[HISS] (11-20)-oriented hexagonal Au2CuSn3 surface (space group P6_322), 7.4 Å film (remark: doubtful): density of states N(E) averaged over approximately E_F ± 0.2 eV = 0.480 states/eV per atom